* regular Si atom (as a self-trapping site) near the interface of SiO2 on Si3N4, 2.4 Å into the amorphous Si3N4 from interface 1, at a site bonded to 4 N: r2SCAN meta-GGA (remark: one site in one model; one charge is only metastable; the glass itself may hold the carrier; the same calculation in HSE06 missed its lab check) (-1/-2) charge transition level above the a-Si3N4 VBM 3.58 eV